First-principles data

crystal; symmetry; case; functional; remark; VBM depth below vacuum [eV]; expt.
Ba₂ZnMoO₆; Fm3̄m; (110) surface, 5.8 Å film; WC; -; 5.16; -
CdZn4Se5; I-4m2; (100) surface, 8.2 Å film; PBE; -; 5.66; -
Ti₃Pt₃Ge₂Si; I4̄m2; (100) surface, 8.4 Å film; PBEsol; -; 4.36; -
Al₃AsSb₂; Imm2; (010) surface, 6.4 Å film; PBEsol; -; 5.14; -
C; -; O substituting for C in a sheet, 1 in 32; PBE+D3(BJ); -; 4.03; -
m-HfO₂; -; (010) surface, 10.3 Å film; PBEsol; -; 3.52; -
Bi₂Sb₂SeTe₅; -; 2D sheet; r²SCAN; doubtful; 5.40; -
CrCS; Pmn2₁; (100) surface, 4.3 Å film; HSEsol; doubtful: this k-mesh is coarse for a metal; 5.17; -
β-TaNO; -; (001) surface, 7.7 Å film; PBE; -; 6.84; -
Ga₂AlP₃; P3m1; (112̄0) surface, 5.8 Å film; PBE+D3; -; 5.45; -
ZrTiO4; -; (100) film, about 8 Å thick, with S for the outermost O; PBEsol; -; 7.31; -
ordered AlAs₀.₅P₀.₅; Pmc2₁; (010) surface, 13.6 Å film; r²SCAN; -; 5.61; -
InGaSSe; R3m; 2D sheet, 4 layers; PBE+D3(BJ); doubtful; 4.48; -
Rb₄PCl; Pmn2₁; (100) surface, 10.7 Å film; PBEsol; -; 1.99; -
MgSb₂O₆; P4₂/mnm; (100) surface, 4.7 Å film; PBE; -; 8.04; -
zinc-blende CdTe; F4̄3m; (110) surface, 11.7 Å film; PBE+D3(BJ); -; 5.27; ionisation energy = 5.78 eV ((110) face, photothreshold)